First-principles data

dissociation of adsorbed N₂H₄ into adsorbed NH₂NH and H on F-precovered Rh(111) (11.9 F atoms per nm²), lateral cell area: 1.01 nm² | RPBE//rev-vdW-DF2 (remark: a lower path, on which other bonds change too, may exist; any barrier to entering the layer is left out) | energy of the transition state relative to the gas-phase reactant 0.62 eV
layered hexagonal Al₀.₆₇Sc₀.₃₃N with its layers held flat and As on 2.08% of the anion sites, stress-free, Al₃₂Sc₁₆N₄₇As SQS supercell, one configuration | HSE06 on r2SCAN+rVV10 geometries (remark: this method missed its lab check) | calculated band gap (counting any defect levels) 2.25 eV